DFT results

Formula, Space group, System, Theory, Remark, Result
hexagonal-diamond germanium, P6₃/mmc, -, DFT (r2SCAN), -, lowest q = 0 optical phonon frequency ν_opt (minus sign if imaginary) 58.52 cm^-1
Ir1 Rh1 W2, Cmmm, -, DFT (r2SCAN), -, DOS within ~0.2 eV of E_F 0.449 states/eV per atom; direction-averaged ω_p 7.117 eV; ρ × λ (directional average) 8.289 10⁻¹⁶ Ω m²
ZrMoGe4, Cmmm, on the lattice of WMoGe4, hybrid DFT (HSE06), -, DOS within ~0.2 eV of E_F 0.282 states/eV per atom
Cd1 In1 P1 Se1, R3m, -, PET-OMAD-S (machine-learned potential), without LO-TO splitting, highest phonon wavenumber at q = 0 (without LO–TO splitting) 301 cm^-1
calcium dioxide (CaO₂), Cmcm, biaxially strained by +1.5% in the (001) plane, HSEsol, -, computed smallest direct gap 4.853 eV
W3N, P6322, -, WC, -, atomic volume 13.2 Å³ per atom
CsLiAgCl2I, P21, -, DFT-PBEsol, -, computed E_g 3.09 eV
Ge1 Sn3 Te4, Pm-3m, -, MACE-MPA-0 (machine-learned potential), -, formation energy from the elements -0.24 eV per atom
Ca1 Lu2 O6 Sn1, R3, -, DFT-PBEsol, -, atomic volume 13.4 Å³ per atom
Ta5Pd2, I4/mmm, -, MACE-MPA-0 (machine-learned potential), without LO-TO splitting, highest phonon wavenumber at q = 0 (without LO–TO splitting) 162 cm^-1
GaAl5SbAs5, P3m1, -4.5% biaxial strain in the (0001) plane, WC, -, strain energy per atom 49.80 meV/atom; half-trace of the in-plane stress tensor (compression negative) -7.612 GPa
Ba4 Se3 Sr2 Te3, P-1, -, optB88-vdW, doubtful: it includes the strain energy of another functional's geometry, "energy of mixing ΔE_mix (reference states: Ba₂SeTe and Sr₂SeTe, both in space group R-3m) 13.29 meV/atom"
O6 Pd2 Zr1, P-31m, uniaxial strain ε = -0.5% along [1-100], SevenNet-l3i5 (machine-learned potential), -, atomic volume 11.8 Å³ per atom
ScPtZn2, Fm-3m, -, optB86b-vdW, doubtful: it includes the strain energy of another functional's geometry, formation energy from the elements -0.68 eV per atom
CaZn2PBr3, Pm, -, DFT (r2SCAN), -, lowest q = 0 optical phonon frequency ν_opt (minus sign if imaginary) 37.98 cm^-1; one-third of the trace of the high-frequency dielectric tensor 4.398; isotropically averaged refractive index n(λ → ∞) 2.097
Ag1 Au1 La1 Mg1, R3m, -, r2SCAN+SOC, -, atomic volume 23.6 Å³ per atom
Al1 Si2 Zr2, Immm, -, hybrid DFT (HSE06), -, DOS within ~0.2 eV of E_F 0.358 states/eV per atom
Ca1 Cl1 N1 Sr1, R3m, -, PET-MAD-S 1.6+D3(BJ) (machine-learned potential), -, atomic volume 20.7 Å³ per atom
magnesium gallium sulfide (MgGa₂S₄), Cmcm, -, SevenNet-0 (machine-learned potential), -, formation energy from the elements -0.71 eV per atom
Cs3 S2 Se2 Ta1, Fmm2, -, hybrid DFT (HSE06), -, computed E_g 3.42 eV
Co6 Hf1 Nb1 Sc4, I4/mmm, -, DFT (r2SCAN), -, formation energy from the elements -0.33 eV per atom
Cu2MoBr6, R-3, -, rVV10, -, formation energy from the elements -0.67 eV per atom
K2TlInCl8, I-4, at 3 GPa, DFT (r2SCAN), -, ε(0) 8.6
F6 In2 Mn1 Zn1, Fm-3m, biaxially strained by +1% in the (110) plane, DFT-PBEsol, -, net magnetization 0.50 Bohr magnetons per atom